Simulation summary

formula  space group  system  method  remark  result
MgZnSSe  P4̄m2  biaxially strained by +3% in the (001) plane  PBEsol  -  E_strain 7.431 meV atom⁻¹; mean biaxial stress (tension positive) 1.709 GPa
wurtzite zinc sulfide  -  uniaxially strained by +1.2% along [112̄0]  PET-MAD-S 1.6 (machine-learned potential)  -  E_strain 0.773 meV atom⁻¹; uniaxial stress (tension positive) 1.064 GPa
Ga₄In₂PSb₅  P3m1  +2.4% (112̄0) biaxial strain, out-of-plane dimension fixed  r²SCAN  -  E_strain 12.48 meV atom⁻¹; mean biaxial stress (tension positive) 2.700 GPa
Ca₃ZnO₄  Cmmm  uniaxially strained by -2.4% along [001]  rigid-ion Morse (force field)  -  E_strain 3.092 meV atom⁻¹; uniaxial stress (tension positive) -3.293 GPa
Ga₃PAs₂  P3m1  uniaxially strained by +1% along [0001]  MS2  -  E_strain 1.020 meV atom⁻¹; uniaxial stress (tension positive) 1.442 GPa
magnesium germanium nitride (MgGeN₂)  R3̄m  biaxially strained by -3% in the (101̄0) plane  PBEsol  -  E_strain 26.43 meV atom⁻¹; mean biaxial stress (tension positive) -15.68 GPa
Pt₂Pd₃  I4/mmm  biaxially strained by +1.5% in the (110) plane  EAM (force field)  -  E_strain 3.772 meV atom⁻¹; mean biaxial stress (tension positive) 2.601 GPa
K₂HfTeO₆  Fm3̄m  +2.4% uniaxial deformation along [001], cell otherwise fixed  r2SCAN+D3(BJ)  -  E_strain 8.339 meV atom⁻¹; uniaxial stress (tension positive) 8.354 GPa
MgB2SeS3  Cm  +2.25% biaxial strain in the (100) plane  PET-OMat-S+D3(BJ) (machine-learned potential)  -  E_strain 6.107 meV atom⁻¹; mean biaxial stress (tension positive) 2.475 GPa
Al₃NP₂  P3m1  -3% (0001) biaxial strain, out-of-plane dimension fixed  r²SCAN  -  E_strain 25.14 meV atom⁻¹; mean biaxial stress (tension positive) -8.354 GPa
A15 Nb3Ge  Pm-3n  +3% uniaxial strain along [001]  PBEsol  doubtful  E_strain 4.367 meV atom⁻¹
B3 beryllium sulfide  -  biaxially strained by -1.5% in the (111) plane  WC  -  E_strain 5.219 meV atom⁻¹; mean biaxial stress (tension positive) -3.675 GPa
Cu2TeBr6  R-3  +1.2% uniaxial strain along [1-100]  rVV10  -  E_strain 0.362 meV atom⁻¹; uniaxial stress (tension positive) 0.332 GPa
rutile SnO2  P42/mnm  +3.6% biaxial strain in the (110) plane, other dimensions held  PET-OMat-S (machine-learned potential)  -  E_strain 43.86 meV atom⁻¹; mean biaxial stress (tension positive) 14.07 GPa
2H-tin disulfide  P3̄m1  uniaxially strained by +2.4% along [112̄0]  rev-vdW-DF2  -  E_strain 4.110 meV atom⁻¹; uniaxial stress (tension positive) 2.379 GPa
alpha-tungsten trioxide  P4/ncc  uniaxially strained by +1.5% along [110]  PET-OMAD-S (machine-learned potential)  -  E_strain 2.193 meV atom⁻¹; uniaxial stress (tension positive) 3.600 GPa